First-principles data

| Compound | Space group | Case | measured | Functional | Remark | Result |
|---|---|---|---|---|---|---|
| YRu2Si2 | I4/mmm | (100) surface, 6.2 Å film | - | rev-vdW-DF2 | doubtful: the average over energy may be far from the value at the Fermi level itself, and can even change the other way | density of electronic states g(E) within roughly 0.2 eV on either side of the Fermi level 0.685 states/eV per atom |
| CaN₂ | #139 | (100)-oriented surface, 8.9 Å film | - | GGA-PBEsol | - | density of electronic states g(E) within roughly 0.2 eV on either side of the Fermi level 0.552 states/eV per atom |
| NaFeO2 | R-3m | - | NaFeO2 (β, Pna21): ordered moment 4.2 μB (for Fe, 290 K) | DFT-LDA | - | density of electronic states g(E) within roughly 0.2 eV on either side of the Fermi level 0.876 states/eV per atom; mean Fermi velocity ⟨v_F⟩ 0.514 10⁵ m/s; spin polarization near the Fermi level -100 %; largest atomic spin magnetic moment 0.929 Bohr magnetons |
| Fe | - | (110) slab, about 11 Å thick, with Ir for the outermost Fe | - | DFT-LDA | doubtful | density of electronic states g(E) within roughly 0.2 eV on either side of the Fermi level 1.628 states/eV per atom; largest atomic spin magnetic moment 0.000 Bohr magnetons |
| TiPtSe2Te2 | Pm | - | - | optB88-vdW | - | density of electronic states g(E) within roughly 0.2 eV on either side of the Fermi level 0.198 states/eV per atom |
| Ti2GeSi3 | C2 | (100) surface, 6.3 Å film | - | GGA-PBEsol | - | density of electronic states g(E) within roughly 0.2 eV on either side of the Fermi level 0.653 states/eV per atom |
| TaMoCN | P-6m2 | (11-20) surface, 5.4 Å film | - | GGA-PBEsol | - | density of electronic states g(E) within roughly 0.2 eV on either side of the Fermi level 0.306 states/eV per atom |
| orthorhombic NiGe | Pnma | (010) surface, 6.8 Å film | - | DFT-LDA | - | density of electronic states g(E) within roughly 0.2 eV on either side of the Fermi level 0.453 states/eV per atom |
| ZrGa3 | I4/mmm | (100) surface, 7.7 Å film | - | GGA-PBEsol | - | density of electronic states g(E) within roughly 0.2 eV on either side of the Fermi level 0.667 states/eV per atom |
| SnTiSSe₃ | #6 | 2D form, 1 layer | - | r2SCAN+D3(BJ) | - | density of electronic states g(E) within roughly 0.2 eV on either side of the Fermi level 0.174 states/eV per atom |
| Au₃Cr | #221 | (111)-oriented surface, 7.0 Å film | - | GGA-PBEsol | doubtful | density of electronic states g(E) within roughly 0.2 eV on either side of the Fermi level 0.570 states/eV per atom |
| Re | P63/mmc | (0001) surface, 11.2 Å film | - | r²SCAN | - | density of electronic states g(E) within roughly 0.2 eV on either side of the Fermi level 0.526 states/eV per atom |